Simulation summary

Within evGW@r2SCAN, rubidium yttrium scandium selenide (Rb2YScSe4) (space group No. 10) (+1.2% axial strain in the [001] direction) is found to have a theoretical min. direct gap of 3.794 eV.

the Hf-Mn-Rh compound Hf2MnRh (space group No. 123) was studied in MN15-L, where its electronic DOS in a window of about ±0.2 eV centered on the Fermi energy equals 0.255 states/eV per atom and its average electron speed at the Fermi level equals 4.318 10⁵ m/s.